orthorhombic Hf₃AlO(010) (space group Cmcm, no. 63) by r2SCAN+rVV10 => E_surf 1.88 J m⁻²